Calculated properties

At the ωB97X-D3(BJ) level, the gas-phase ligand-exchange reaction Mo(CH2CHCH2)4 + BH3 → MoH(CH2CHCH2)3 + BH2CH2CHCH2 shows a distance between the Mo and C atoms of the reacting bond in the first reactant of 2.29 angstrom, a Mayer bond order in reactant 1 of the Mo–C bond involved in the reaction of 1.93, a Hirshfeld charge of Mo in the first reactant of 0.48 e, a length of the boron–hydrogen bond that reacts in the second reactant of 1.20 angstrom, a second-reactant Mayer bond order for the B–H bond that undergoes reaction of 0.98 and a charge on the boron centre in the second reactant by Hirshfeld partitioning of 0.18 e.
According to ωB97X-D3(BJ), the gas-phase protolysis Mo(CH2CHCH2)Cp(CO)2 + HN(CH3)2 → Mo(N(CH3)2)Cp(CO)2 + CH3CHCH2 has a distance between the Mo and C atoms of the reacting bond in the first reactant of 2.20 angstrom, a Mayer bond order in reactant 1 of the Mo–C bond involved in the reaction of 1.98, a Hirshfeld charge of Mo in the first reactant of 0.38 e, a length of the hydrogen–nitrogen bond that reacts in the second reactant of 1.01 angstrom and a second-reactant Mayer bond order for the H–N bond that undergoes reaction of 0.98.